First-principles data

formula; space group; theory; result
Co3Al2Si3O12 garnet; -; r2SCAN+U+rVV10; "ρ_calc 4.51 g/cc; decomposition energy ΔEd (compound minus competing phases) -2 meV per atom"
intermetallic Th2Mn2Co15; R-3m; r²SCAN; "ρ_calc 9.66 g/cc; decomposition energy ΔEd (compound minus competing phases) 6 meV per atom; cohesive energy of the solid 4.79 eV atom⁻¹; electronic density of states at the Fermi level N(EF) 0.68 per eV per atom"